First-principles data

F6 Ni1 Ta1 (space group C2/m, No. 12); r²SCAN+rVV10 (remark: doubtful: the gap is so narrow that the bands may be inverted); direction-averaged hole mass mh (harmonic mean) 2.996 m_e
BN (space group P42/mnm); TPSS; direction-averaged hole mass mh (harmonic mean) 0.693 m_e
Au1 Cd1 K1 S2 (space group P2/c, No. 13), -0.5% uniaxial strain along [100]; GGA-PBEsol; direction-averaged hole mass mh (harmonic mean) 0.879 m_e; total energy per atom referenced to zero strain 0.061 meV per atom; uniaxial stress (tension positive) -0.117 GPa
C₁₈H₁₂N₄ (space group P1̄, No. 2), at 1 GPa; r²SCAN+D3(BJ)-ATM (remark: doubtful); direction-averaged hole mass mh (harmonic mean) 0.643 m_e
Hg2 Mg1 Se6 Zn3 (space group Pmm2, No. 25); GLLB-SC; direction-averaged hole mass mh (harmonic mean) 0.237 m_e
Br4 K2 Pb1 (space group C2/m, No. 12); r²SCAN; direction-averaged hole mass mh (harmonic mean) 1.097 m_e
CaOF (space group C2/m), +3.6% biaxial strain in the (001) plane, other dimensions held; mBEEF (remark: doubtful); direction-averaged hole mass mh (harmonic mean) 6.874 m_e
CsRb2PO4 (space group I-42m); optB88-vdW (remark: doubtful); direction-averaged hole mass mh (harmonic mean) 4.199 m_e
WO3 (space group P21/c); DFT-LDA; direction-averaged hole mass mh (harmonic mean) 2.103 m_e
BaBiTe2F (space group C2/m); rVV10; direction-averaged hole mass mh (harmonic mean) 1.187 m_e
wurtz-kesterite Ag₂ZnSiS₄, at 1.5 GPa; r²SCAN; direction-averaged hole mass mh (harmonic mean) 0.876 m_e
Be1 Te1 (space group F4̄3m, No. 216), -1.2% uniaxial strain along [110]; r²SCAN; direction-averaged hole mass mh (harmonic mean) 0.293 m_e; total energy per atom referenced to zero strain 1.122 meV per atom; uniaxial stress (tension positive) -1.337 GPa